Simulation summary

compound; space group; functional; result
silver mercury iron telluride (AgHg₂FeTe₄); No. 121; r2SCAN+rVV10; net magnetization 0.00 μB per atom
chromium germanide (Cr₂Ge); No. 12; DFT-r2SCAN; formation enthalpy 0.02 eV/atom